When Gd-doped polar orthorhombic HfO2 (Pca2₁) with Gd on 6.25% of cation sites and charge-compensating vacancies on 1.56% of O sites (biaxially strained (-3%) (001) film, single Hf30Gd2O63 SQS, coherent polarization reversal, O-crossing path through Pbcm (cation planes traversed)) is calculated with DFT-r2SCAN (remark: not checked against measurements), the energy difference between the reversed and initial states at fixed dopant positions is 3.1 meV per formula unit and the Ps = ΔP/2 along the c axis is 66.6 μC cm⁻².

When Tb-doped polar orthorhombic HfO2 (Pca2₁) with Tb on 6.25% of cation sites and charge-compensating vacancies on 1.56% of O sites (stress-free, one SQS (Hf30Tb2O63), homogeneous switching, polar layers become spacers and spacers become polar) is calculated with r2SCAN+rVV10 (remark: not checked against measurements), the energy difference between the reversed and initial states at fixed dopant positions is 17.7 meV per formula unit and the Ps = ΔP/2 along the c axis is 49.4 μC cm⁻².

We ran r2SCAN+rVV10 on HfO2 in the polar orthorhombic Pca2₁ phase with La on 12.5% of the cation sublattice, layered by filling adjacent cation planes ⊥ b in turn, and charge-compensating vacancies on 3.12% of O sites (Hf28La4O62 cell at zero stress, coherent polarization reversal in which polar layers become spacers and vice versa) (remark: not checked against measurements) and found that its energy difference between the reversed and initial states at fixed dopant positions is 31.5 meV per formula unit and its Ps = ΔP/2 along the c axis is 40.5 μC cm⁻².

When Pca2₁ HfO2 with Y on 9.38% and V on 9.38% of the cation sites (stress-free, one SQS (Hf26Y3V3O64), homogeneous switching, polar layers become spacers and spacers become polar) is calculated with r2SCAN+rVV10 (remark: not checked against measurements), the energy difference between the reversed and initial states at fixed dopant positions is 12.2 meV per formula unit and the Ps = ΔP/2 along the c axis is 44.0 μC cm⁻².

When Pca2₁ ZrO2 with Si on 3.12% and Sn on 3.12% of the cation sites (stress-free, one SQS (Zr30SiSnO64), homogeneous switching, polar layers become spacers and spacers become polar) is calculated with DFT (LDA) (remark: not checked against measurements), the energy difference between the reversed and initial states at fixed dopant positions is 3.4 meV per formula unit and the Ps = ΔP/2 along the c axis is 44.3 μC cm⁻².

We ran DFT-PBEsol on polar orthorhombic (Pca21) Hf0.5Zr0.5O2 with Sc on 12.5% of the cation sites and compensating vacancies on 3.12% of the O sites ((001) film at +2% biaxial strain, one quasi-random Hf14Zr14Sc4O62 cell, uniform polarization reversal with oxygen crossing the cation planes, through Pbcm) (remark: not checked against measurements) and found that its energy difference between the reversed and initial states at fixed dopant positions is 11.9 meV per formula unit and its Ps = ΔP/2 along the c axis is 75.3 μC cm⁻².

We ran r2SCAN+rVV10 on cerium-doped ZrO2 in the polar Pca2_1 phase, Ce on 12.5% of cation sites ((001) layer under equibiaxial strain of +2%, one Zr28Ce4O64 special quasi-random cell, domain-wall-free switching with interchange of spacer and polar sublayers) (remark: not checked against measurements) and found that its energy difference between the reversed and initial states at fixed dopant positions is 4.0 meV per formula unit and its Ps = ΔP/2 along the c axis is 40.1 μC cm⁻².

When Pca2₁ Hf0.5Zr0.5O2 with Ge on 3.12% and Ti on 3.12% of the cation sites (stress-free, one SQS (Hf15Zr15GeTiO64), homogeneous switching, polar layers become spacers and spacers become polar) is calculated with DFT-r2SCAN (remark: not checked against measurements), the energy difference between the reversed and initial states at fixed dopant positions is -0.6 meV per formula unit and the Ps = ΔP/2 along the c axis is 46.0 μC cm⁻².

We ran DFT (LDA) on polar orthorhombic ZrO2 (space group Pca2_1) with 3.12% of the cations replaced by Sc and 1.56% of the anions replaced by Cl (stress-free, one SQS (Zr31ScO63Cl), homogeneous switching, polar layers become spacers and spacers become polar) (remark: not checked against measurements) and found that its energy difference between the reversed and initial states at fixed dopant positions is 31.9 meV per formula unit and its Ps = ΔP/2 along the c axis is 53.9 μC cm⁻².

We ran DFT (LDA) on wurtzite AlN with Sb on 8.33% of the cation sites (stress-free, one quasi-random Al44Sb4N48 cell, uniform polarization reversal through the layered hexagonal structure) (remark: not checked against measurements; an electronic state is unsure) and found that its energy difference between the reversed and initial states at fixed dopant positions is -0.9 meV per formula unit.

When Pca2₁ ZrO2 with Ge on 6.25% and Sn on 6.25% of the cation sites (zero stress, single Zr28Ge2Sn2O64 SQS, homogeneous polarization switching via the tetragonal phase) is calculated with r2SCAN+rVV10 (remark: not checked against measurements), the energy difference between the reversed and initial states at fixed dopant positions is 8.2 meV per formula unit and the Ps = ΔP/2 along the c axis is 39.2 μC cm⁻².

We ran DFT-r2SCAN on polar orthorhombic (Pca21) ZrO2 with Y on 6.25% of the cation sites and V on 6.25% of the cation sites (stress-free, one quasi-random Zr28Y2V2O64 cell, uniform polarization reversal through the tetragonal structure) (remark: not checked against measurements) and found that its energy difference between the reversed and initial states at fixed dopant positions is -3.9 meV per formula unit and its Ps = ΔP/2 along the c axis is 36.8 μC cm⁻².

When Zn-doped wurtzite BeO with Zn on 8.33% of cation sites (fully relaxed, one Be44Zn4O48 SQS, uniform switching through the layered hexagonal (P6_3/mmc) structure) is calculated with DFT-r2SCAN (remark: not checked against measurements), the energy difference between the reversed and initial states at fixed dopant positions is 0.1 meV per formula unit.

We ran DFT (LDA) on Zn-doped polar orthorhombic ZrO2 (Pca2₁) with Zn on 3.12% of cation sites and charge-compensating vacancies on 1.56% of O sites ((001) epitaxial film, biaxial strain of +2%, alloy modelled by one Zr31ZnO63 SQS, spatially uniform switching via a tetragonal structure) (remark: not checked against measurements; the tetragonal structure is no minimum here, so the path may pass by others) and found that its energy difference between the reversed and initial states at fixed dopant positions is 6.6 meV per formula unit and its Ps = ΔP/2 along the c axis is 45.7 μC cm⁻².

When Pca2₁ ZrO2 with an uncompensated oxygen-vacancy concentration of 1.56% of the O sublattice (biaxially strained (0%) (001) film, Zr32O63 cell, single-domain reversal with the polar and non-polar spacer layers swapping roles) is calculated with DFT-r2SCAN (remark: not checked against measurements), the energy difference between the reversed and initial states at fixed dopant positions is 7.8 meV per formula unit and the Ps = ΔP/2 along the c axis is 52.1 μC cm⁻².

When titanium-doped HfO2 in the polar Pca2_1 phase, Ti on 12.5% of cation sites ((001) epitaxial film, biaxial strain of +2%, alloy modelled by one Hf28Ti4O64 SQS, spatially uniform switching via a tetragonal structure) is calculated with DFT (LDA) (remark: not checked against measurements; the tetragonal structure is distorted), the energy difference between the reversed and initial states at fixed dopant positions is 3.6 meV per formula unit and the Ps = ΔP/2 along the c axis is 48.6 μC cm⁻².